Simulation summary

Task: estimate the HSE06 result for the complex formed by a Hf dopant on a Si site and a Mg dopant on a Si site in β-trisilicon tetranitride in P63/m, No. 176 (net spin moment: 0 μB for charge 0, 1 μB for charge -1).
Answer: acceptor ionization energy (0/-) 0.90 eV and E_CBM - E(0/-) 4.87 eV

Q: What does HSE06 give for Cl on N's site in wurtzite AlN in P63mc (net spin 0 μB at charge +2 and 1 μB at charge +1)?
A: The E(2+/+) - E_VBM is 4.68 eV and the E_CBM - E(2+/+) is 0.91 eV.

Q: What does HSE06 give for a Nb dopant on an Al site in Ga3AlP4 in P-43m, No. 215 (atomically ordered alloy) (remark: less sure for a partly filled d or f shell; a charge may not be stable)?
A: The E(2+/+) - E_VBM is 0.12 eV, the E_CBM - E(2+/+) is 2.17 eV, the acceptor ionization energy (0/-) is 2.24 eV and the E_CBM - E(0/-) is 0.05 eV.

Q: What does r²SCAN with HSE06 band edges give for a Re dopant on an Al site in Al7BN8 in Cm, No. 8 (ordered alloy, Wyckoff position 4b, coordinated by 4 N at an average distance of 1.90 Å) (remark: spin-orbit coupling matters here, and is left out; less sure for a partly filled d or f shell; the host's gap may be too narrow)?
A: The E(-/2-) - E_VBM is 4.39 eV and the E_CBM - E(-/2-) is 0.70 eV.

Q: What does HISS give for the complex formed by an O monovacancy and an O monovacancy in alpha-aluminium oxide in R-3c, No. 167 (net spin moment: 0 μB for charge +2, 1 μB for charge +1) (remark: this method missed its lab check)?
A: The E(2+/+) - E_VBM is 4.46 eV and the E_CBM - E(2+/+) is 4.98 eV.

Q: What does HISS give for N on O's site in rutile GeO2 in P42/mnm (net spin 1 μB at charge +4 and 0 μB at charge +3, in a metastable form at charge +3) (remark: it has rearranged away from the named sites; the same atoms are lower as another defect; one charge is never the lowest (negative U); this method missed its lab check)?
A: The E(4+/3+) - E_VBM is 1.27 eV and the E_CBM - E(4+/3+) is 3.77 eV.

Q: What does r²SCAN with HSE06 band edges give for an interstitial Ni atom in rutile magnesium difluoride (remark: a lower state may be missing; less sure for a partly filled d or f shell; an unsure finite-size correction; the host's gap may be too narrow)?
A: The E(2+/+) - E_VBM is 5.03 eV and the E_CBM - E(2+/+) is 4.44 eV.

Task: estimate the DD-r²SCAN result for a Pb dopant on a Zr site in monoclinic zirconium oxide (net spin moment: 1 μB for charge -1, 0 μB for charge -2) (remark: one charge is never the lowest (negative U)).
Answer: E(-/2-) - E_VBM 3.27 eV and E_CBM - E(-/2-) 2.74 eV